Computed values

Compound & Symmetry & Method & Remark & B/G & Compressional wave velocity [km/s] & Transverse sound velocity [km/s] & Debye velocity [km/s] & θ_Debye [K] & κ_ph,min [W/(m K)] \\
\hline
LaFe₃ & No. 166 & r2SCAN & metallic, and in good metals electrons carry most of the heat & 2.39 & 4.13 & 2.14 & 2.40 & 278 & 0.71 \\